the aqueous cleavage of the Ge-Ge bond of GeH2(GeH3)-GeH3 (a cluster model of germanium) by HF, 2 further explicit waters, etchant at 1 mol/L, direct path with no adduct
functional: ωB97M-V/SMD//B3LYP-D4
remark: this method missed its lab check; the change with temperature is unreliable; ωB97M-V's barriers for Ge and SiGe are far above those from measured etch rates
Gibbs energy barrier at 80 °C (largest rise from the reactants or any minimum reached first): 182.1 kJ/mol
log10 of the Eyring rate per bond in s⁻¹ (80 °C, 1 mol/L of etchant): -14.1

substitutional B_Si near the interface of Si$_4$O$_5$N$_2$ with an Si(001) substrate, 7.7 Å deep in Si, measured from interface 1
functional: HISS
remark: one site in one model; shallow levels aren't counted
stable charge across the gap of Si: -1 e

Hf in place of one Ta atom 3.3 Å below the N-terminated ε-TaN(10-11) surface
functional: rev-vdW-DF2
height of Hf above the clean surface's top atoms: -3.31 Å
displacement of Hf from the lattice site: 0.01 Å
distance from Hf to the nearest N: 2.09 Å
distance from Hf to the nearest Ta: 2.88 Å
Bader charge of Hf: 1.53 e
largest displacement of a host atom: 0.05 Å

reaction SiH3CH3* → SiH2CH3* + H* on Si-terminated IrSi(011) (axes b < a < c) precovered with 8.9 CH3 per nm², 1.57 nm² surface supercell
functional: optB88-vdW//rev-vdW-DF2
remark: the same calculation in rev-vdW-DF2 missed its lab check on clean surfaces' barriers; the layer has a lower arrangement that the search missed; counts from the reactant's rearranged layer; the top may be too high, as its layer is in a higher form than the reactant's
reverse activation barrier from the separately adsorbed products: 2.84 eV
energy of the transition state relative to the gas-phase reactant: 1.92 eV